Computed values

Task: estimate the PBEsol on HSE06 geometries result for Pd on Zn's site in wurtzite ZnO (space group P63mc) (charge 0, spin 1, about Cs symmetry, nucleus: Zn with 4 O at 1.97 to 1.98 Å, 3.2 Å from the atom with the most spin).
Answer: zinc-67 nuclear quadrupole coupling constant (NQCC) 3.43 MHz and Voronoi spin population of the atom 0.005 electrons

Task: estimate the DD-PBE0 on HSE06 geometries result for the Li-Li pair (Li(Zn)–Li(Zn)) in IGZO (space group P2/m) (Ga and Zn ordered in rows, charge -1, spin 1/2, about Cs symmetry, nucleus: Zn with 4 O at 1.96 to 2.03 Å, 4.11 Å from the atom with the most spin, mean of 2 alike).
Answer: zinc-67 nuclear quadrupole coupling constant (NQCC) -7.66 MHz and Voronoi spin population of the atom 0.001 electrons

Q: What does r2SCAN on HSE06 geometries give for an interstitial Zn atom in zinc-blende GeSi (an ordered alloy, charge +1, spin 1/2, about Td symmetry, nucleus: Zn with 4 Si at 2.50 Å and 6 Ge at 2.83 Å, part of the defect and with the most spin)?
A: The zinc-67 nuclear quadrupole coupling constant (NQCC) is 0.00 MHz and the Voronoi spin population of the atom is 0.209 electrons.

Q: What does r2SCAN on HSE06 geometries give for substitutional Zn on the Y site in C-type yttria (charge +2, spin 3/2, on the Y site with 6 O at a mean 2.28 Å, about C3 symmetry, nucleus: Zn with 3 O at 1.94 Å, part of the defect, 2.91 Å from the atom with the most spin) (remark: a lower, rearranged state exists; the ground state is unsure)?
A: The zinc-67 nuclear quadrupole coupling constant (NQCC) is 58.8 MHz and the Voronoi spin population of the atom is -0.004 electrons.

Task: estimate the PBEsol on HSE06 geometries result for the Zn-Ge pair (Zn(Al)–Ge(Al)) in wurtzite aluminum nitride (charge +1, spin 1/2, about C1 symmetry, nucleus: Zn with 4 N at 1.95 to 2.22 Å, part of the defect, 2.22 Å from the atom with the most spin).
Answer: zinc-67 nuclear quadrupole coupling constant (NQCC) 44.9 MHz and Voronoi spin population of the atom 0.058 electrons